[PET-MAD (a learned potential)] a Σ19(116) grain boundary in Cu with C in hole 2 and C for its roomy atom and its tight atom taken out: segregation energy per point defect = -1.13 eV, GB energy = -0.109 J/m², excess volume = 0.611 Å
[PET-MAD (a learned potential)] nitrogen migrating along Si⁰-Si²⁺-O (entry 30, with 2.37 Å Si-Si bond and 143° Si-O-Si angle) at the model B interface between (001) silicon and SiO2 at a strain of +0.4%: final-state energy relative to the initial state of the hop = 3.81 eV, Em = 4.56 eV
[PET-MAD (a learned potential)] Cu Σ5(100) twist boundary with V_Cu at the loose site and V_Cu at the tight site: segregation energy per point defect = -0.472 eV, excess volume = 0.600 Å
[a tunnelling model on HSE06+SOC] sample 2 of the Si0.5Ge0.5/amorphous Ti0.62(Si,Ge)0.38 junction with Si replaced by P at site 3 of plane 2 (neighbour shell of 1 Ti, 2 Ge and 2 Si): log10 of the specific contact resistivity in Ω·cm² = -8.96
[PET-MAD (a learned potential)] B diffusion step at the model B Si(001)–SiO2 boundary (pathway Si3+–Si3+–O, entry 2, r(Si–Si) = 2.26 Å, θ(Si–O–Si) = 125°): formation energy with the atom's chemical potential taken in crystalline Si = 4.20 eV, final-state energy relative to the initial state of the hop = -2.97 eV
[PET-MAD (a learned potential, unrelaxed)] amorphous Ti0.50(Si,Ge)0.50 contact to Si0.5Ge0.5 (sample 24) with one Ge atom in the film (site 1, coordinated to 4 Ti and 2 Ge) replaced by Se: impurity segregation energy from the bulk = -2.52 eV
[PET-MAD (a learned potential)] (10-11) grain boundary in Ru with O substituted at the large-volume site: segregation energy per point defect = -0.395 eV, GB energy = -0.0812 J/m², excess volume = 0.991 Å
[PET-MAD (a learned potential)] O→Si⁴⁺→O hopping pathway for O in a-SiO2 at ε = +3.0% (structure G, site 59, θ(Si–O–Si) = 130°, 129°): final-state energy relative to the initial state of the hop = -0.351 eV, Em = 1.42 eV
[a tunnelling model on HSE06+SOC] As for Si in the film (site 1, with 2 Ti and 4 Si as neighbours) at a contact of amorphous Ti0.50Si0.50 on Si, wide sample 4: log10 of the specific contact resistivity in Ω·cm² = -9.21
[a tunnelling model on r²SCAN (VASP, relaxed)] P_Si in the film at the a-Ni0.50Si0.50/Si interface (sample 3, site 10, neighbors: 7 Ni, 2 Si): log10 of the specific contact resistivity in Ω·cm² = -8.82
[r²SCAN (VASP, four layers)] oxygen on Re_ML/Pt(111): oxygen adsorption energy (θ = 1/4 ML) = -3.67 eV, differential Ead of O (θ from 1/4 to 1/2 ML) = -3.48 eV, adsorption energy of oxygen on increasing the coverage from 1/2 to 1 ML = -3.15 eV, work function change at 1/4 ML = -0.19 eV, ω⊥ of adsorbed O at θ = 1/4 ML = 507 cm-1
[the mean of r²SCAN and BEEF-vdW] O/Pd(111) (30 L O2 at 400 K): adsorption energy of the last-adsorbed oxygen atoms = -1.41 eV, E_ads,avg(O) = -1.42 eV
[r²SCAN (PySCF)] formation of H3Si–AlF–NH2 from AlF and H3Si–NH2 by insertion: BE of the complex = 29.81 kJ mol⁻¹, insertion barrier height = 44.77 kJ mol⁻¹, reaction energy ΔE = -129.09 kJ mol⁻¹
[r²SCAN (VASP, relaxed)] substitutional Ga on Si site 1 of plane 2, with 4 Si nearest neighbors, in sample 1 of an amorphous Ti0.50Si0.50 contact to Si: impurity segregation energy from the bulk = -0.801 eV, ΔΦBn = 0.117 eV, excess volume introduced by the dopant = -1.22 Å3
[PET-MAD (a learned potential, unrelaxed)] As_Ge in the film at the a-Ti0.50Ge0.50/Ge interface (sample 2, site 6, neighbors: 4 Ti, 3 Ge): impurity segregation energy from the bulk = -0.835 eV
[r2SCAN] W Σ3(111) GB with interstitial H at site 1: segregation energy per point defect = -1.12 eV, GB energy = 1.58 J/m², excess volume = 0.385 Å, resistance-area product = 1.402 fΩ m²
[r²SCAN (VASP, relaxed)] C_Si in the film at the a-Ti0.50Si0.50/Si interface (sample 11, site 1, neighbors: 6 Ti, 2 Si): impurity segregation energy from the bulk = 0.291 eV, ΔΦBn = 0.00508 eV, excess volume introduced by the dopant = -6.83 Å3
[r²SCAN (VASP, relaxed)] wide sample 3 of the contact of amorphous Ti0.50Si0.50 on silicon with Si replaced by Sb at plane 5, site 3 (4 Si neighbours): impurity segregation energy from the bulk = -0.288 eV, ΔΦBn = -0.338 eV, excess volume introduced by the dopant = 5.26 Å3
[the mean of r²SCAN and BEEF-vdW] atomic oxygen on a +4% strained Pb(111) surface: oxygen adsorption energy (θ = 1/4 ML) = -1.47 eV, differential Ead of O (θ from 1/4 to 1/2 ML) = -1.52 eV, adsorption energy of oxygen on increasing the coverage from 1/2 to 1 ML = -1.52 eV, ω⊥ of adsorbed O at θ = 1/4 ML = 232 cm-1, layer inversion energy for the two outermost layers under adsorbed oxygen = 0.00 eV per atom
[r2SCAN] Ru (10-13) grain boundary (structure 2) with C at interstitial site 1: segregation energy per point defect = -0.944 eV, GB energy = 0.422 J/m², excess volume = 0.239 Å, resistance-area product = 0.5696 fΩ m²
[PET-MAD (a learned potential)] Si⁰–Si²⁺–O pathway for silicon migration (entry 4, Si–Si distance of 2.37 Å and Si–O–Si angle of 126°) in model A of the interface between (001) silicon and SiO2: final-state energy relative to the initial state of the hop = -1.14 eV, Em = 0.0438 eV
[HSE06 (CP2K, on relaxed structures, mesh: 1)] Mg (q = +2) diffusing via the O-Si⁴⁺-O path in amorphous SiO2 (model A, site 41, Si-O-Si bond angles of 128° and 150°): formation energy referenced to the atom in crystalline Si and the host in the same charge state = -12.2 eV, final-state energy relative to the initial state of the hop = -0.00380 eV
[PET-MAD (a learned potential, unrelaxed)] Sn for Si in the film (site 7, with 7 Ti and 2 Si as neighbours) at a contact of amorphous Ti0.62Si0.38 on Si, sample 1: impurity segregation energy from the bulk = 0.796 eV
[r²SCAN (VASP, relaxed, spin orbit: False)] Sn_Si in the film at the a-Zr0.50Si0.50/Si interface (sample 2, site 3, neighbors: 6 Zr, 3 Si): impurity segregation energy from the bulk = -0.205 eV, ΔΦBn = 0.00405 eV, excess volume introduced by the dopant = 8.90 Å3
[PET-MAD (a learned potential, grain ang: 18, relaxed ang: 12)] Σ3(112) Mo bicrystal with C inserted at grain-boundary interstitial site 1 (2× supercell): segregation energy per point defect = -1.28 eV, excess volume = 0.298 Å
[a tunnelling model on r²SCAN (VASP, relaxed, spin orbit: False)] substitutional In on Si site 2 of plane 2, with 4 Si nearest neighbors, in sample 25 of an amorphous Ti0.50Si0.50 contact to Si: log10 of the specific contact resistivity in Ω·cm² = -8.91
[PET-MAD (a learned potential)] Σ3(112) grain boundary in W with F at interstitial site 1 and substitutional P at the loose site, in a 2-fold supercell: segregation energy per point defect = -1.64 eV, excess volume = 0.910 Å
[LDA (Quantum ESPRESSO, on a learned potential's structure, mesh ang: 41)] a Σ5 twist (100) grain boundary in Mo, second form: GB energy = 2.57 J/m²
[PET-MAD (a learned potential, unrelaxed)] substitutional As on Si site 4 of plane 2, with 4 Si nearest neighbors, in sample 2 of an amorphous Mo0.33Si0.67 contact to Si: impurity segregation energy from the bulk = -0.104 eV
[CCSD(T) at the basis limit] 2HF + HF2Si-OSiF3 reaction: reaction barrier = 0.423 eV, reaction energy = -0.176 eV
[PET-MAD (a learned potential)] O* on the Au(111)-supported Rh monolayer with +2% applied strain: oxygen adsorption energy (θ = 1/4 ML) = -4.13 eV, differential Ead of O (θ from 1/4 to 1/2 ML) = -3.55 eV, adsorption energy of oxygen on increasing the coverage from 1/2 to 1 ML = -2.82 eV, ω⊥ of adsorbed O at θ = 1/4 ML = 361 cm-1
[HSE06 (VASP, on relaxed structures)] atom of arsenic moving across linkage 21 (Si²⁺-O-Si⁴⁺, bond angle of 148 degrees) in model A of the interface between Si(001) and SiO2: final-state energy relative to the initial state of the hop = 0.492 eV, Em = 1.07 eV